HSE06 run on Na2ZnTiS4 [No. 82], window: 150 450 finished: scattering efficiency of the strongest Raman line between 150 and 450 cm⁻¹ in HSE06 = 218.2 10⁻⁹ per cm and steradian, scattering efficiency of all the Raman lines between 150 and 450 cm⁻¹, longitudinal ones aside, in HSE06 = 672.1 10⁻⁹ per cm and steradian, share of the strongest Raman line between 150 and 450 cm⁻¹ in the spectrum's area, in HSE06 = 28 %, highest vibration at Γ, without the longitudinal shift, in HSE06 = 420 cm⁻¹